Computed values

## NaLi2LaSb2 [P-3m1]
sX-LDA results
calculated band gap: 0.31 eV

## AgF4La [P4/mmm, No. 123]
PBE0-1/3 results
calculated band gap: 6.56 eV